Within DFT-HSE06, the Y2VAsO8(1 0 0) surface (I-4m2) (10.6 Å thick) is found to have a mean distance to the closest neighbouring atom of 1.789 Å, a z_max − z_min of the slab's atomic positions of 9.619 Å and a shortest interatomic distance of 1.649 Å.
Within HSE03, a 2D form of PbMn2Br6 is found to have an E_vac − E_CBM of 3.22 eV.
Within DFT-PBEsol, a neutral Ni-on-Si antisite (Ni_Si) in SrNi3Si2 (P6_3/mmc) (supercell of 36 atoms) is found to have a density of states within about 0.4 eV of the Fermi energy of 0.544 states/eV per atom.
the Li2RaSnSe4(1 0 0) surface (I-42m) (3.6 Å thick) was studied in DFT-r2SCAN, where its surface energy γ equals 0.38 J/m2.
Within DFT-HSE06, Ge on the Bi site (Ge_Bi) (5-fold site) in SrPd2Bi2 (P-1) (1/12 substitution) is found to have a substitution energy E_sub of -0.17 eV.
the Al5PAsSb3(1 0 0) surface (Imm2) (8.4 Å thick) was studied in SG4, where its E_vac − E_CBM equals 4.15 eV.
Within r2SCAN+D3(BJ), TaNb5C3Se6 (Cm) is found to have a density of states within about 0.4 eV of the Fermi energy of 0.238 states/eV per atom and an alloy formation enthalpy from the R-3m parent compounds Nb2CSe2 and Ta2CSe2 of -1.827 meV atom⁻¹.
Within r2SCAN+D3(BJ), Te on the S site (Te_S) (site 1 of 2) in 4Hb-tantalum(IV) sulfide (1/24 substitution) is found to have a density of states within about 0.4 eV of the Fermi energy of 0.507 states/eV per atom.
Within DFT-HSE06, a 2D form of W2ReMoS6Se2 (remark: doubtful: it includes the strain energy of another functional's geometry) is found to have a mixing enthalpy ΔH_mix with respect to WMoS3Se and WReS3Se in the same 2D structure of 3.728 meV atom⁻¹.
Within DFT-r2SCAN, a neutral Al vacancy defect (Vac_Al) in BaSrAl4 (F-43m) (relative to the pure elements, supercell of 24 atoms) is found to have a ΔE_f of 1.07 eV.
A 2D form of Sn2Se3Te (Pm) (layer count 1) was studied in rev-vdW-DF2 (remark: doubtful), where its VBM depth below vacuum equals 5.70 eV.
Within DFT (LDA), a neutral Ge vacancy defect (Vac_Ge) in Ti3Mo3Ge2Si (P31m) (supercell of 27 atoms) is found to have a density of states within about 0.4 eV of the Fermi energy of 0.742 states/eV per atom.
Within r2SCAN+SOC, NbAsSe (Immm) is found to have a volume per atom of 19.0 A^3/atom.
A neutral Al-on-Ag antisite (Al_Ag) (site 1 of 3) in Ba2Ag4Ga3Al (C222) (supercell of 30 atoms) was studied in DFT-r2SCAN, where its average outward breathing displacement of the defect's nearest neighbours equals -0.005 Å and its maximum displacement of a host atom from its unrelaxed position equals 0.207 Å.
W on the Pd site (W_Pd) in A15 V3Pd (1/8 substitution) was studied in DFT-r2SCAN, where its density of states within about 0.4 eV of the Fermi energy equals 1.138 states/eV per atom.
ScPdP (P-62m) was studied in PET-OMAD-S (machine-learned potential), where its single-crystal elastic constant C44 equals 75.13 GPa, its VRH Poisson's ratio equals 0.280, its longitudinal wave speed c_L in a polycrystal equals 5.927 km/s, its transverse wave speed c_T in a polycrystalline solid equals 3.276 km/s and its Debye temperature (elastic) equals 436.5 K.
Within DFT-r2SCAN, the Sc4AuGa3(1 1 0) surface (P4/mmm) (9.4 Å thick) is found to have a mean distance to the closest neighbouring atom of 2.848 Å, a z_max − z_min of the slab's atomic positions of 7.425 Å and a shortest interatomic distance of 2.753 Å.
A neutral C vacancy defect (Vac_C) (next to 3 Hf and 3 Mo) in Hf3MoC2Si2 (P3m1) (supercell of 32 atoms) was studied in DFT-PBEsol, where its density of states within about 0.4 eV of the Fermi energy equals 0.355 states/eV per atom.
Within MS0, a (010) thin film of Ba5ZnIn2 (~7 Å thick, indexed on the ordered crystal's axes) is found to have a WF of 2.12 eV.
Within DFT-r2SCAN, Sr substituting for Ca in CaPtAs (P-6m2) (25% Sr) is found to have a density of states within about 0.4 eV of the Fermi energy of 0.446 states/eV per atom.
Cs3RbK2Sb2 (P3m1) was studied in DFT-PBEsol, where its unit cell dimension a equals 6.147 Å, its lattice constant c equals 11.67 Å, its ρ_calc equals 3.506 g/cc, its mean distance to the closest neighbouring atom equals 3.704 Å and its shortest interatomic distance equals 3.549 Å.
H substituting for O (next to 1 V) in ZrV2O7 (Pa-3) (1 in 28) was studied in r2SCAN+D3(BJ)-ATM (remark: doubtful: it includes the strain energy of another functional's geometry), where its substitution energy E_sub equals 4.18 eV.
Within DFT-HSE06, LaZr8 (I4/mmm) is found to have a density of states within about 0.2 eV of the Fermi energy of 1.099 states/eV per atom.
Within SevenNet-0+D3(BJ) (machine-learned potential), As on the O site (As_O) (site 5 of 5) in monoclinic yttria (1/18 substitution) is found to have a substitution energy E_sub of 6.65 eV.